Calculated properties

IrCo<sub>2</sub>Ni [P-6m2, #187], (11-20) slab, d<sub>slab</sub> = 3.9 Å by r2SCAN meta-GGA => calculated band gap 0.00 eV
MnPt<sub>3</sub>O<sub>8</sub> [R-3m, #166], 2D sheet, 1L by GAM (remark: not the ground state) => calculated band gap 1.27 eV
NiAg<sub>7</sub>Au<sub>4</sub>In<sub>4</sub> [P-43m, #215] by GGA-PBEsol => calculated band gap 0.00 eV
Hf10NiPd [C2/m] by DFT-LDA => calculated band gap 0.00 eV
La<sub>3</sub>Cu<sub>2</sub>Sn<sub>2</sub> [Immm, #71], (100) slab, d<sub>slab</sub> = 6.6 Å by DFT-LDA => calculated band gap 0.00 eV
HfTaC<sub>2</sub> [P4/nmm, #129], (100) slab, d<sub>slab</sub> = 6.4 Å by DFT-LDA => calculated band gap 0.00 eV
Fr2SbAs2 [C2/m] by r2SCAN meta-GGA => calculated band gap 0.65 eV
ordered Hf<sub>0.5</sub>Zr<sub>0.5</sub>Cl<sub>4</sub> [P2, #3] by HSEsol => calculated band gap 4.84 eV
ordered InP<sub>0.2</sub>As<sub>0.8</sub> [Imm2, #44], (010) slab, d<sub>slab</sub> = 10.7 Å by HSE06 hybrid DFT => calculated band gap 1.43 eV
Mo<sub>3</sub>As [Pm-3n, #223] by HSE12s => calculated band gap 0.00 eV
AgZn<sub>2</sub>GaS<sub>4</sub>, (100)-oriented slab, approximately 11 Å in thickness, {110}-oriented in the parent tetragonal frame, tellurium in place of the outermost sulfur by HISS+SOC => calculated band gap 2.20 eV
CoCu2 [I4/mmm], (001) surface, 5.5 Å film by r2SCAN meta-GGA => calculated band gap 0.00 eV